compound; space group; case; functional; remark; result
Ba6MgO18Pd2W3; I4/mmm, no. 139; -; r2SCAN meta-GGA; -; "shear modulus 58 GPa; Young's modulus 151 GPa"
ordered Hg0.25Zn0.75O; P2_1, no. 4; -; r2SCAN+rVV10; -; volume 13 Å³/atom
As2O6Sr; P6_3/mcm, no. 193; -; r2SCAN meta-GGA; -; net magnetic moment 0.0 μB/atom
NdO6SbTi; P-1, no. 2; -; G0W0 with the Bethe-Salpeter equation (from r2SCAN); 4f levels left out; "calculated optical gap by G0W0 and the Bethe-Salpeter equation 4.20 eV; energy of the lowest direct exciton by G0W0 and the Bethe-Salpeter equation 4.20 eV; calculated binding energy of the exciton that the optical gap counts 0.52 eV"
MgBeH4; Pnma; -; derived from HSE06, and from the study of self-trapping (r2SCAN, with the carrier's self-interaction removed), with any spin-orbit correction; -; calculated band gap, with any spin-orbit shift, less the depth of the self-trapped hole's level 0.97 eV
K2O3Sn; Pnma, no. 62; -; r2SCAN+rVV10; -; net magnetic moment 0.0 μB/atom
AlF6HSr2; Pnma, no. 62; -; DD-RSH-CAM; -; calculated band gap by DD-RSH-CAM 8.75 eV
Pb4ZrTi3O12; I4mm; start: r²SCAN; GW (G0W0 from r2SCAN); -; calculated band gap 3.8 eV
F6MgZn2; P4_2/mnm, no. 136; (110) facet; r2SCAN meta-GGA; -; ionization energy 8.6 eV
CrO5V2; Cmcm, no. 63; (110) facet; r2SCAN meta-GGA; -; surface energy 1.0 J/m2
O4Si3; C2, no. 5; -; r2SCAN meta-GGA; -; "density 2.61 g/cm³; energy above competing phases 216 meV/atom; cohesive energy 5.97 eV/atom"
C3SeTi4; R-3m, no. 166; -; r2SCAN meta-GGA; -; "shear modulus 140 GPa; Young's modulus 341 GPa"
AgClSb2Te3; P2_1/m, no. 11; -; r2SCAN+rVV10; -; net magnetic moment 0.0 μB/atom
Sc3GaO6; Ia-3; -; r2SCAN meta-GGA; -; formation energy -3.4 eV/atom
ZrAl12; R-3; -; RPBE; -; adsorption energy of N by RPBE -1.21 eV
PbPt2SnTi2; P-4m2, no. 115; (102) facet; r2SCAN+rVV10; may be polar; surface energy 2.0 J/m2
La3BiO3; P42/mnm; (100) surface; r2SCAN meta-GGA; -; surface energy 0.6 J/m2
CN4Zr2; Immm, no. 71; -; r2SCAN meta-GGA; -; "shear modulus 33 GPa; Young's modulus 92 GPa"
BCoLa2NaZn; P4/nmm, no. 129; -; r2SCAN+rVV10; -; volume 23 Å³/atom
Ir3Pd2Ta; P-3m1, no. 164; -; r2SCAN meta-GGA; -; bulk modulus 280 GPa
BeO2Zn; Pna2_1, no. 33; -; DD-RSH-CAM with spin-orbit coupling; -; calculated band gap 6.5 eV
LiAl2Te4; P-3m1; -; r2SCAN+rVV10; -; "shear modulus 11 GPa; Young's modulus 28 GPa"
Al2As4BeSi; I-4, no. 82; -; HSE06 hybrid DFT; -; net magnetic moment 0.0 μB/atom
La4Ir2Se; R-3m; -; optB86b-vdW; -; net magnetic moment 0.0 μB/atom
Al16O40PdTi7; Pmm2, no. 25; (101) facet; r2SCAN meta-GGA; -; surface energy 1.1 J/m2
Ba2Cu4P5Ru2; I4/mmm, no. 139; -; r2SCAN meta-GGA; -; formation energy -0.7 eV/atom
GeSSe; C2/c, no. 15; -; r2SCAN+D4; -; bulk modulus 17 GPa
AlCo3Nb2; P6_3/mmc, no. 194; -; r2SCAN meta-GGA; -; formation energy -0.2 eV/atom
Ba3Cr7La7O30Ti3; P1, no. 1; -; r2SCAN+U (on a learned potential's structures, which DFT didn't relax again where its forces were small, with any size correction from that potential's own relaxations); here with no correction for the supercell's size; migration barrier for O by vacancies in all three directions 1.17 eV
Zr8AgAl2Bi4N4; Pm; -; r2SCAN meta-GGA; -; volume 19 Å³/atom
Al3Cu2PS5Zn; P-4, no. 81; -; HSEsol; -; net magnetic moment 0.0 μB/atom
Al3Ga2Li2Ru4; I4/mmm, no. 139; (001) facet; r2SCAN+rVV10; -; work function 3.6 eV